formula  space group  theory  remark  energy relative to the Cmc21 phase [meV per atom]
SiSe  Fm-3m  MACE-MPA-0 (machine-learned potential)  doubtful: it includes the strain energy of another functional's geometry  354.5